{"formula": "BaCaSn4", "sg": "P-3m1, no. 164", "xc": "r²SCAN", "formation energy [eV per atom]": -0.58}
{"formula": "In2Sr", "sg": "P6_3/mmc, no. 194", "xc": "r²SCAN", "volume [Å³ per atom]": 29.8}
{"formula": "CaMnN3Ti", "sg": "C2/m, no. 12", "xc": "r2SCAN+rVV10", "formation energy [eV per atom]": -1.36}
{"formula": "Mn5Ni2Ti2VZr2", "sg": "Cm, no. 8", "xc": "r²SCAN", "largest atomic moment [μB]": 3.22, "magnetisation [T]": 0.60, "size of the spin polarisation at Fermi level [%]": 29}
{"formula": "Cr2S5Y2", "sg": "P-1, no. 2", "xc": "r2SCAN+rVV10", "net magnetic moment [μB per atom]": 0.00}
{"formula": "AlAsS3", "sg": "C2/m, no. 12", "xc": "HSE", "calculated least direct gap [eV]": 2.02}
{"formula": "TiNb2O4", "sg": "Cm", "xc": "r2SCAN+U", "volume [Å³ per atom]": 12.0}
{"formula": "BaWF8", "sg": "Pna21", "xc": "r²SCAN", "volume [Å³ per atom]": 14.3}
{"formula": "As8Ga6GeMg", "sg": "F-43m, no. 216", "xc": "r²SCAN", "shear modulus [GPa]": 39, "Young's modulus [GPa]": 97}
{"formula": "Cu3O4", "sg": "Pm-3n", "xc": "r2SCAN+U", "formation energy [eV per atom]": -0.44}
{"formula": "Mo2O5Zr", "sg": "Cmcm, no. 63", "xc": "r²SCAN", "calculated least direct gap [eV]": 1.46}
{"formula": "La2NiS6Sn", "sg": "P2_1/c, no. 14", "xc": "r2SCAN+rVV10", "lead of parallel spins over the best other order [meV per magnetic atom]": -15}